DFT results

* amorphous Ga₂O₃ (a-Ga₂O₃), Ga atom (bonded to 5 O at 1.84 to 2.11 Å), defect-free quenched configuration #7: HSE06 on r2SCAN geometries (remark: such values missed their lab check; a learned potential made the glass) C_Q(⁷¹Ga) -29.7 MHz